Mo3O12W (Pm, no. 6), under biaxial strain of -1.5% in the (001) plane
functional: rev-vdW-DF2
electron effective mass: 0.72 m_e

Na4TiP2O9 (Cmme), +2.25% shear strain between [010] and [100]
functional: PET-OMAD-S (machine-learned potential)
strain energy: 0.243 meV atom⁻¹
shear stress σ_s: 0.340 GPa

CN2Ta6 (P312, no. 149)
functional: DFT-PBE
N(E) within ~0.4 eV of E_F: 0.313 states/eV per atom

As6SbSn5 (Cm, no. 8)
functional: DFT-PBE
N(E) within ~0.4 eV of E_F: 0.396 states/eV per atom